Computed values

## 2H-AlN, Na(Al) defect, charge -1, spin 1/2, about Cs symmetry, nucleus: Al with 4 N at 1.87 to 1.88 Å, 1.88 Å from the atom with the most spin, mean of 2 alike
r2SCAN on HSE06 geometries results
remark: the isotropic part lacks core polarization
a_iso(²⁷Al): -27.4 MHz
²⁷Al anisotropic hyperfine constant b (A∥ = a + 2b): 0.71 MHz

## α-Al2O3 (space group R-3c), Ca on Al's site next to F on O's site, charge -1, spin 1/2, about C1 symmetry, nucleus: Al with 5 O at 1.81 to 2.04 Å, 2.72 Å from the atom with the most spin
DFT-HSE06 results
remark: this charge is never the stable one; the isotropic part lacks core polarization
a_iso(²⁷Al): 135 MHz
²⁷Al anisotropic hyperfine constant b (A∥ = a + 2b): 8.45 MHz